dissociation step *Ru(CO)₂ → *Ru(CO) + *CO on the (110) facet of RuAl terminated by both Al and Ru | optB88-vdW//rev-vdW-DF2 (remark: the same calculation in rev-vdW-DF2 missed its lab check) | activation energy from the adsorbed reactant: 0.30 eV
CH₃CH(CH₃)OH* → CH₃CH(CH₂)OH* + H* on Ru(0001) precovered with 5.9 Cl/nm², surface cell area 1.02 nm² | rev-vdW-DF2 (remark: this method missed its lab check on clean surfaces' barriers) | activation energy from the adsorbed reactant: 0.74 eV | change in apparent activation energy relative to the clean surface, both measured from the gas phase: 0.08 eV
*H₂O → *OH + *H on NiAl(100) (Al-terminated) | RPBE//rev-vdW-DF2 | activation energy from the adsorbed reactant: 0.33 eV | apparent activation energy relative to the gas-phase reactant: -0.19 eV
splitting of CF₃C(O)₂CC(CF₃)O* into co-products CC(CF₃)O* and CF₃C(O)O* on the (100) face of iridium | r2SCAN+rVV10//rev-vdW-DF2 (remark: the same calculation in rev-vdW-DF2 missed its lab check) | activation energy from the adsorbed reactant: 0.53 eV
H elimination from adsorbed cyclo[C(CHCH₃)CHCHCHCH] to adsorbed cyclo[C(CHCH₂)CHCHCHCH] plus adsorbed H on the Al-terminated Ni₂Al₃(10-11) surface | r2SCAN+rVV10//rev-vdW-DF2 (remark: the same calculation in rev-vdW-DF2 missed its lab check) | activation energy from the adsorbed reactant: 1.41 eV | apparent activation energy relative to the gas-phase reactant: -1.67 eV
conversion of one adsorbed N₂H₄ to 2 adsorbed NH₂ species on the molybdenum (110) surface precovered by C₆H₆ at an areal density of 1.7 per nm², surface cell area 1.75 nm² | r2SCAN+rVV10//rev-vdW-DF2 (remark: the same calculation in rev-vdW-DF2 missed its lab check on clean surfaces' barriers) | activation energy from the adsorbed reactant: 0.29 eV | reverse E_a relative to isolated adsorbed products: 3.33 eV
reaction Rh(C2H4)2(acac)* → Rh(CH3C(O)CHC(CH2)O)(C2H4)2* + H* on Rh(211) precovered with 7.3 CO per nm², 1.78 nm² cell, acac: acetylacetonate | rev-vdW-DF2 (remark: this method missed its lab check on clean surfaces' barriers) | activation energy from the adsorbed reactant: 0.56 eV | apparent activation energy relative to the gas-phase reactant: -1.04 eV